1. a-InGaZnO<sub>4</sub> (cooling rate 3 K/ps), O atom (bonded to 2 Ga and 2 Zn; 3.76 Å from the defect) at an O vacancy (charge +2; the missing O was bonded to 2 In and 1 Ga; nearest metals In at 2.5 Å, In at 2.6 Å, Ga at 2.6 Å, Ga at 3.2 Å and Zn at 3.2 Å): HSE06 on r2SCAN geometries (remark: such values missed their lab check; a learned potential made the glass) ¹⁷O quadrupole coupling constant (C_Q) 3.65 MHz
2. amorphous ternary oxide containing indium and zinc in a mole ratio of 1 to 3, O atom (neighbours Zn at 1.93 Å (which has 4 O), Zn at 2.00 Å (4 O), Zn at 2.07 Å (3 O), In at 2.10 Å (5 O); 2.45 Å from the defect) at an O vacancy holding one H (charge +1; as H on metal; the missing O was bonded to 3 In and 1 Zn; nearest metals Zn at 2.0 Å, In at 2.1 Å, In at 2.2 Å, In at 2.7 Å and Zn at 2.8 Å): r²SCAN (remark: such values missed their lab check; a learned potential made the glass) ¹⁷O quadrupole coupling constant (C_Q) 1.61 MHz, quadrupole asymmetry parameter η 0.57